Simulation summary

formula & space group & case & theory & calculated Eg [eV] \\
\hline
Hf2SSeTe2 & C2/m & - & PBE & 0.00 \\
VNbO4 & P21 & no spin & LDA & 0.00 \\